Calculated properties

formula  system  method  remark  solution energy (against a free W atom) [eV]
extra tungsten atom in CH2-bridged organosilicate glass (SiCOH) with a CH2 bridge fraction of 0.25  in charge state +2, E_F = (E_VBM + E_CBM)/2, averaged over the most favourable site per cell  HSE06 on r2SCAN geometries  not checked against measurements; the glass is a bond-switching model  -0.30